Simulation summary

Ni2Co3Pd2 in R3m ((11-20) plane strained biaxially by -2%) was studied in GGA-PBEsol, where its magnetization M equals 1.03 μ_B/atom. TiO2 in P63/mmc was studied in r2SCAN meta-GGA, where its median optical transition energy equals 6.894 eV. Within PET-OMat-S (machine-learned potential), ordered Sr0.5Ca0.5AuIn in P-3m1 (remark: without LO-TO splitting) is found to have an ω_max(Γ) of 174 cm⁻¹. BrI in Cmcm (Cmc21 symmetry before relaxation) was studied in r2SCAN+D3(BJ), where its calculated VBM–CBM gap equals 1.28 eV. Within GGA-PBEsol, Al2Cu4MnMg in P4/mmm (remark: not the ground state) is found to have a V/N of 13.1 A^3/atom. PtNO2F6 in Cmmm was studied in DFT-LDA, where its calculated VBM–CBM gap equals 0.00 eV. Within PET-OMat-S (machine-learned potential), ordered In0.8Ga0.2P0.2Sb0.8 in R3m is found to have a V/N of 33.4 A^3/atom. C4Br4S3 in P-1 (at 1 GPa) was studied in PET-MAD-S 1.6+D3(BJ) (machine-learned potential), where its V/N equals 21.1 A^3/atom. Within r2SCAN-L, AlSc3O in Pm-3m is found to have a density of states within about 0.2 eV of the Fermi energy of 0.685 states/eV per atom. InB3SbAs3 in P1 was studied in GGA-PBEsol, where its V/N equals 17.8 A^3/atom. Within r2SCAN meta-GGA, Mg2Ni2Al in Immm is found to have a formation energy per atom of -0.29 eV atom⁻¹. Mg2SrAs2O8 in R-3 was studied in HSE06 hybrid DFT, where its mass density equals 4.263 g cm⁻³, its average nearest-neighbor distance equals 1.837 Å, its a-axis length equals 4.984 Å, its c equals 22.49 Å and its mean bond length between the Sr site and its 12 nearest neighbours equals 2.968 Å. ordered Ta0.5Nb0.5S2 in P1 was studied in r2SCAN+D3(BJ), where its density of states within about 0.4 eV of the Fermi energy equals 0.596 states/eV per atom and its E − E(Pm ordering) equals 0.197 meV per atom. LaNi3PtAl6 in Amm2 was studied in SevenNet-0 (machine-learned potential), where its compression modulus equals 130 GPa. Within PET-OMat-S (machine-learned potential), Cu2Ag2Co in I4/mmm is found to have an elastic stiffness constant C44 of 55.33 GPa, a Poisson's ratio (Voigt–Reuss–Hill average) of 0.361, an isotropic aggregate V_P of 4.229 km/s, a transverse sound velocity v_t of the polycrystalline aggregate of 1.971 km/s and a Debye temperature from elastic wave velocities of 274.0 K. Bi2FeBa7O2 in I4/mmm was studied in MACE-MPA-0 (machine-learned potential), where its Hill shear modulus equals 12.50 GPa, its VRH-averaged elastic modulus E equals 31.89 GPa, its elastic stiffness constant C11 equals 46.04 GPa, its elastic stiffness constant C12 equals 14.20 GPa, its elastic stiffness constant C13 equals 14.97 GPa and its elastic stiffness constant C33 equals 34.42 GPa. NiMn7 in Im-3m was studied in r2SCAN meta-GGA, where its density of states within about 0.2 eV of the Fermi energy equals 0.645 states/eV per atom, its spin polarization around the Fermi energy equals -50.25 % and its maximum spin magnetic moment on a single atom equals 3.739 μ_B. Within HSE06 hybrid DFT, CuKC2N2 in R-3m is found to have a mass density of 1.747 g cm⁻³, an average nearest-neighbor distance of 1.569 Å, a c of 26.78 Å and a mean bond length between the Cu site and its 2 nearest neighbours of 1.859 Å. When CuKC2N2 (P21/c) is measured, the density is 2.38 g/cm³. Within HSE06 hybrid DFT, LiInO2 in P63/mmc is found to have a V/N of 13.4 A^3/atom. Within AK13, CrNiF5 in C2/c is found to have a magnetization M of 0.71 μ_B/atom. NiWSe4 in P2/c (-0.75% uniaxial strain along [100]) was studied in GGA-PBEsol, where its calculated VBM–CBM gap equals 0.00 eV. simple hexagonal Si in P6/mmm (initial structure: P6/mmm) was studied in DFT-LDA, where its optical reflectivity at a wavelength of 589 nm equals 73.08 %, its optical constant n at 589 nm equals 5.072, its absorption index k at 589 nm equals 6.205, its optical constant n at 193 nm equals 0.397 and its absorption index k at 193 nm equals 2.777. When Si (Fd-3m) is measured, the refractive index is 3.5 (typical value). cinnabar-type HgSe in P3221 (applied [11-20]–[1-100] shear of +3.6%) was studied in LDA (VWN), where its CBM effective mass equals 1.36 m0. In the lab, unstrained HgSe (F-43m) shows an electron mass of 0.03 m_e (density-of-states). Fe2SrSe6 in P-31m (under an applied pressure of 0.5 GPa) was studied in HSE06 hybrid DFT, where its calculated VBM–CBM gap equals 0.00 eV. GaAu3Mn in P21/m was studied in GGA-PBEsol, where its min. optical phonon freq. at Γ (imag. as negative) equals 34.95 cm⁻¹. Within r2SCAN meta-GGA, CrPt7 in I4/mmm (-1.5% uniaxial strain along [001]) (remark: doubtful) is found to have a strain energy of 1.844 meV per atom. ordered Cs0.5K1.5S in P-4m2 (in the unit cell of CsRb3S2) was studied in SevenNet-0 (machine-learned potential), where its elastic stiffness constant C11 equals 15.11 GPa, its elastic stiffness constant C12 equals 12.47 GPa, its elastic stiffness constant C13 equals 3.74 GPa, its elastic stiffness constant C33 equals 23.30 GPa and its elastic stiffness constant C44 equals -0.86 GPa. Within PET-OMat-S (machine-learned potential), Bi2NiTi6 in P-62m is found to have a compression modulus of 104 GPa. Within GGA-PBEsol, InMn2W in P4/mmm is found to have an orbital part of the moment on the most strongly magnetic element of 0.022 μ_B. diamond (C) was studied in PET-OMat-S (machine-learned potential), where its compression modulus equals 424 GPa. In the lab, it shows a bulk modulus of 443 GPa (diamond, polycrystal, CVD diamond). In4Au in I41/a was studied in MACE-MPA-0 (machine-learned potential), where its min. optical phonon freq. at Γ (imag. as negative) equals 36.85 cm⁻¹. Within BLYP, PtIr3Ba2 in R-3m is found to have a density of states within about 0.4 eV of the Fermi energy of 0.836 states/eV per atom.